Computed values

DFT-r2SCAN predicts that substitutional Be on the Ta site in amorphous TaB2 (sample mean, one value per site) (remark: not checked against measurements; a learned potential made the glass; some hops end in hardly any well; some hops differ from the host atom's; only 2 sites gave a value; sites were chosen for an easy hop of the host's atom) has an activation energy of the vacancy hop relative to Ta's own (barrier difference less binding) of -0.85 eV.